Simulation summary

PET-OMAD-S (machine-learned potential) gives SnSi3 [P-3m1] a lattice thermal conductivity at 300 K, averaged over x, y and z of 30.93 W/(m·K), a κ_lat ⊥ c at 300 K of 36.09 W/(m·K), a lattice contribution to the c-axis thermal conductivity at 300 K of 20.62 W/(m·K) and an average κL at 300 K (isotopically pure) of 33.71 W/(m·K).

PBEsol predicts that CrHf4 [I4/m] (at 6 GPa) has a DOS near EF (about ±0.2 eV) of 1.222 states/eV per atom.

EV93 predicts that GaIn3Mg2O8 [R-3m] has a directionally averaged hole effective mass (harmonic mean) of 1.461 mₑ.

HSE06+BSE gives AlGa2N3 [I-4m2] (-2.25% biaxial strain in the (110) plane) a refractive index at 589 nm including excitonic effects of 2.340.

PBEsol predicts that SrAl2SiSn [P3m1] has a lowest ω_opt(Γ) (< 0 if imaginary) of 63.74 cm⁻¹, a phonon-limited basal-plane resistivity at 300 K of 47.58 μΩ cm, a c-axis ρe-ph at 300 K of 219.9 μΩ cm, a λep of 0.368 and an electron MFP at 300 K of 6.648 nm.

PBEsol+DMFT gives δ-Ni2Al3 a calculated Eg of 0.00 eV.

HISS gives BaO [P6_3/mmc] a lowest ω_opt(Γ) (< 0 if imaginary) of 83.03 cm⁻¹.

rVV10 gives Tl3OCl [C2/m] a ΔEf of -0.80 eV atom⁻¹.